Computed values

Calculations on the gas-phase dissociative electron attachment e⁻ + AuMe(NH3) → AuMe⁻ + NH3 with CCSD(T)//ωB97X-D3(BJ) (remark: not checked against measurements) yield a thermochemical threshold E_th(0 K) of 0.64 eV.
Calculations on one Mn atom on free-standing pristine monolayer 1H-WS2 (where it lands) with r2SCAN+rVV10 yield a q_Bader(Mn) of 0.74 e, a site-projected moment of Mn (Hirshfeld scheme) of 5.33 μB, a M_tot of 5 μB, a closest Mn–S distance of 2.52 angstrom and a closest Mn–W distance of 3.22 angstrom.
Calculations on electron attachment to an isolated Hf(SiH₃)Cl₃ molecule with dissociation into neutral HfCl₃ and the SiH₃⁻ anion with B2GP-PLYP-D3(BJ)//ωB97X-D3(BJ) (remark: not checked against measurements) yield a thermochemical threshold E_th(0 K) of 1.46 eV.
With DFT (r2SCAN), we obtain for cubic Ir (Fm-3m, #225) (stretched along [100] with all other stress components relaxed to a constant 8 GPa hydrostatic pressure, stress and strain in excess of their hydrostatic values) (remark: past the first instability in r2SCAN) a true tensile stress σ at ε = 12.5% of 48.3 GPa, a true tensile stress σ at ε = 15% of 52.3 GPa, a true tensile stress σ at ε = 17.5% of 54.9 GPa, a true tensile stress σ at ε = 20% of 56.4 GPa, a true tensile stress σ at ε = 22.5% of 56.9 GPa and a true tensile stress σ at ε = 25% of 57.2 GPa.
With LDA on r2SCAN geometries, we obtain for the coherent (111) twin boundary in cubic InP (F-43m, #216) (ortho-twin, ε_⊥ = −3%, work term at constant σ_⊥ included) a potential energy offset for electrons across the fault, cation-face side minus anion-face side of 0.010 eV.
With ωB97M-V//r2SCAN+rVV10, we obtain for SiCl₄ adsorbed on an amorphous SiO₂ surface carrying 4.1 F per nm² (0.69 intact molecules per nm²) (remark: not checked against measurements; one small patch, and a learned potential made the glass; the surface is metastable, as it has a lower form) a binding energy to the surface (negative if bound) of -0.54 eV.
Calculations on the iridium vacancy (V_Ir) in cubic IrAl (Pm-3m, #221) with r2SCAN + defect scattering theory (remark: not checked against measurements; may not be converged with the cell's size; spin-orbit coupling would change it) yield a specific residual resistivity (dilute limit) of 6.58 μΩ cm per at.%.
With TASK, we obtain for a Si dangling bond (backed by three Si) near the interface of HfO2/SiO2 on Si(001) (model 2) (0.6 Å into the silicon from its lower (001) interface with SiO₂ (interface 4)) (remark: one site in one model; the same calculation in HSE06 failed its lab check) a defect effective U parameter centered on charge state 0 of 1.01 eV.
With BEEF-vdW on rev-vdW-DF2 geometries, we obtain for an ordered monolayer of the amine C12H27N (R-NH2 → RNH2*, R = dodecyl) on pristine Ru(0001) (grafting density 5.29 molecules/nm², 1 per simulation cell) (remark: not checked against measurements) an energy of reaction per attached molecule starting from the unfunctionalised substrate and the gas (negative if downhill) of -1.48 eV and a surface work function prior to functionalisation of 5.23 eV.
With r2SCAN with semicore states, we obtain for an In atom (bonded to 5 O at 2.04 to 2.27 Å) in amorphous In-Zn oxide (In:Zn = 5:1) (defect-free, quenched sample 1) (remark: such values missed their lab check, which had only other elements; a learned potential made the glass) a QCC C_Q for In-115 of 304 MHz.
Calculations on AlB2-type CaGa2 (P6/mmm) (r2SCAN structure) with r2SCAN+SOC + Boltzmann transport with a constant relaxation time (remark: the same calculation in r2SCAN missed its lab check on Hall coefficients for a constant mean free path; the lattice has imaginary phonons at 295 K in one or more functionals; a component's sign depends on the scattering that is assumed) yield a low-field ordinary Hall constant at 295 K for a field applied along the a direction (positive if hole-like) of -1.42 ×10⁻¹⁰ m³/C, a weak-field ordinary Hall constant at 295 K for a c-axis field (positive if hole-like) of 13.2 ×10⁻¹⁰ m³/C and a direction-averaged ordinary low-field Hall coefficient R_H at 295 K (negative for electrons) of 3.44 ×10⁻¹⁰ m³/C.
With r2SCAN+rVV10, we obtain for ZrCp(NMe2)3 adsorbed on Si(100)-(2×1), with one NH2 and one H on each dimer, and every NH2 on the same side of the row (coverage 0.85 per nm², intact) a Bader charge on the adsorbate (net, positive for electron loss) of 0.01 e and a change in vacuum level on adsorption of -0.40 eV.
With r2SCAN + T-matrix and Boltzmann transport, we obtain for substitutional barium on the gallium site (Ba_Ga) in wurtzite GaN (P6₃mc, #186) (charge state -1, free-carrier scattering neglected, directionally averaged) (remark: this method missed its lab check on dopants that give free carriers; the defect's scattering is probably a little low; rough, as it's largely extrapolated to long waves) a phonon thermal conductivity at 300 K and a defect density of 1 × 10²¹ cm⁻³ of 24.2 W m⁻¹ K⁻¹.
With DFT-LDA, we obtain for a 3-layer stack of InSe in AbbA BccB AbbA stacking (stacking sequence read from the bottom up, capital letters denote anions) (remark: not checked against measurements) an avg. ESP at layer 2 atoms minus avg. ESP at layer 1 atoms (bottom-up numbering) of -0.2 mV and an avg. ESP at layer 3 atoms minus avg. ESP at layer 2 atoms (bottom-up numbering) of 0.1 mV.
With r2SCAN+rVV10, we obtain for the reaction Pb (adatom) + Ge (top layer) → Pb (top layer) + Ge (adatom) (incorporation of an adatom) on clean Si(001)-2×1, with its top layer of Ge (2.36 nm² cell) (remark: not checked against measurements) an incorporation energy (negative if favourable) of 0.35 eV.
With r2SCAN-D4//ωB97X-D3(BJ), we obtain for the gas-phase protolysis WH2Cp2 + HCOOH → WH(HCOO)Cp2 + H2 (remark: the same calculation in ωB97M-V missed its lab check on transition metals' reaction enthalpies) a molar reaction enthalpy Δ_rH at T = 298 K of -31.0 kJ/mol.